At the DFT (PBEsol) level, Si3GeSn2 (Imm2, orthorhombic) shows an atomic volume of 24.9 Å³/atom.
At the PBE+U level, Gd2Pt3Ge2 (Pbam) shows an atomic volume of 19.1 Å³/atom.
At the WC level, MoSTe (P-3m1, trigonal) shows a calculated bandgap of 0.00 eV.
At the r²SCAN+rVV10 level, the lithium titanium tungsten oxide Li2TiWO6 (P4/m, tetragonal) shows a formation enthalpy of -2.60 eV per atom.
According to GFN1-xTB (tight binding), SnSi5C6 (P3m1, trigonal) has an electron band mass of 0.74 m_e.
At the DFT (PBEsol) level, the lanthanum yttrium vanadium oxide LaYV2O6 (P-3m1, trigonal) ((0001)-layered antiferromagnetic order) shows a net magnetization of 0.00 μB/atom.
At the DFT-LDA level, GeScSbTe4 (I-4m2, tetragonal) (+1.5% [001] uniaxial strain) shows an atomic volume of 29.7 Å³/atom.
According to DFT (PBEsol), ordered Ba0.5Ca0.5MgO2 (P4/mmm, tetragonal) (remark: doubtful: it includes the strain energy of another functional's geometry) has a formation enthalpy of -2.59 eV per atom.
At the PET-OMat-S (machine-learned potential) level, Mg3NCl3 (Pm-3m, cubic) shows a formation enthalpy of -1.30 eV per atom.
At the DFT (PBE) level, the scandium aluminum oxide ScAlO3 (R3c, rhombohedral) (under biaxial strain of +3% in the (0001) plane, other dimensions fixed) (remark: doubtful) shows an electron band mass of 3.59 m_e.
According to SCAN, alpha-GeSe (Pnma, orthorhombic) has a calculated bandgap of 0.77 eV. In the lab, it shows a band gap of 1.16 eV (orthorhombic).
At the PBE+D3(BJ) level, ordered Sb2Se0.5Te2.5 (R-3m, rhombohedral) shows a lowest optical phonon frequency at Γ (imaginary shown as negative) of 23.20 cm⁻¹.